Computed values

Calculations on a sodium vacancy in NaPrSe2O8 (P-1) with r²SCAN with HSE06 band edges (remark: further charges may be stable) yield a unpaired electrons (charge 0) of 1 and a unpaired electrons (charge -1) of 0.00.

With HSE06, we obtain for an aluminum substitutional on zirconium complexed with a strontium substitutional on zirconium in monoclinic ZrO2 (remark: the host may rearrange around Al_Zr–Sr_Zr(0); the host may rearrange around Sr_Zr(0)) a binding energy (positive if they attract) (Al_Zr(0) + Sr_Zr(0) → Al_Zr–Sr_Zr(0)) of 1.35 eV.